First-principles data

HSE predicts that polar o-Hf0.75Zr0.25O2 with 6.25% of the cations replaced by Ba and 3.12% of the O sites left vacant as compensation (σ = 0, single SQS configuration, Hf23Zr7Ba2O62) has an average low-frequency dielectric constant at constant strain of 22.8, an εa at fixed strain (static, long axis) of 21.1, an ε22(0), electronic plus ionic, at fixed strain of 22.6 and a clamped static relative permittivity along the polar axis c of 24.6.
HSE gives V_O–N complex near the a-ZrO2/a-SiO2 interface (0.3 Å from interface 1 on the amorphous ZrO2 side) (remark: one site in one model; not checked against measurements) a binding energy Eb referenced to an isolated N atom, positive for a bound state, with the defect charge unchanged at +1 of 4.20 eV, a binding energy Eb referenced to an isolated N atom, positive for a bound state, with the defect charge unchanged at 0 of 4.83 eV and an E_bind of N (isolated-atom reference, positive = stable against loss of the atom), EF at the amorphous ZrO2 CBM of 8.20 eV.
r²SCAN predicts that wurtzite ZnO with Na on 25% of the cation sites and Al on 25% of the cation sites (stress-free, one quasi-random Zn24Na12Al12O48 cell, single domain) (remark: not checked against measurements) has a second-order elastic constant C11 of 157 GPa, a second-order elastic constant C12 of 87 GPa, a second-order elastic constant C13 of 79 GPa, a second-order elastic constant C33 of 154 GPa and a second-order elastic constant C44 of 38 GPa.
PBEsol (partly with r2SCAN force constants) + T-matrix gives In substituting for C in 4H-SiC (4H, C(h) site, charge state +2, 3 unpaired electrons) (remark: not checked against measurements; the defect's scattering is probably a little low; a charged defect's resonance can depend on the cell's size; leaves out scattering by the defect's spin or reorientation; from a small supercell, whose images affect the defect strongly) a lowest resonance frequency in phonon scattering from the phase shifts, including broad resonances of 2.7 THz.
rev-vdW-DF2 gives a bilayer of BiTeBr (Br-Bi-Te from the bottom) on BiTeBr (Te-Bi-Br from the bottom) in AbC BcA stacking (stacking listed bottom to top, anions in uppercase) (remark: not checked against measurements; sensitive to the choice of valence shells) an energy difference ΔE from the AbC AbC configuration of 2.98 meV per unit cell and a d_int (distance between the layers' facing atomic planes) of 2.968 Å.
DD-r2SCAN predicts that Pt on Zr's site in monoclinic ZrO2 [P21/c] (net spin 1 μB at charge -1 and 0 μB at charge -2, in a metastable form at charge -1) (remark: one charge is never the lowest (negative U)) has a configuration coordinate displacement ΔQ for the -1/-2 transition of 3.00 amu^½ Å and a max. atomic displacement, -1/-2 of 0.18 Å.
r2SCAN+rVV10//rev-vdW-DF2 gives the CH3NC(CH3)O + O → CH3C(O)NCH2 + OH reaction with all species adsorbed on Co(0001) (remark: the same calculation in rev-vdW-DF2 missed its lab check) an energy barrier measured from the isolated adsorbed reactants of 1.13 eV.
HSE predicts that an O vacancy holding one H (charge 0; as H on metal; the missing O was bonded to 2 In and 1 Zn; nearest metals In at 2.0 Å, Zn at 2.1 Å, In at 2.6 Å, Ga at 3.2 Å and Ga at 3.3 Å) in InGaZnO4 (amorphous, quench rate = 270 K/ps) (remark: not checked against measurements; a learned potential made the glass; it may ionize in a larger cell) has a relative energy E_rel (zero at the mean of the two neighboring charge states, positive for a never-stable form) of 0.99 eV.